First-principles data

F diffusion along the Σ9 (221)[1-10] symmetric tilt grain boundary in fcc Rh
functional: DFT-r2SCAN
remark: this method missed its lab check
activation energy for migration of the F–vacancy pair on Rh sites along [11̄0]: 0.96 eV
activation energy for migration of the F–vacancy pair on Rh sites along [114̄]: 1.21 eV
F interstitial migration barrier along [11̄0]: 0.07 eV
F interstitial migration barrier along [114̄]: 2.17 eV